ordered MgGa0.5Al1.5O4 (No. 12), ε_biax = -2.4% in the (100) plane by PBE → m_e* 0.34 mₑ
PbCaHfZrO6 (No. 216) by r2SCAN → m_e* 0.39 mₑ
LaYO3 (No. 164), ε_biax = +0.8% in the (0001) plane by LDA → m_e* 1.04 mₑ
h-BN (P63/mmc), +1.5% uniaxial strain along [1-100], other dimensions held by LDA → m_e* 0.53 mₑ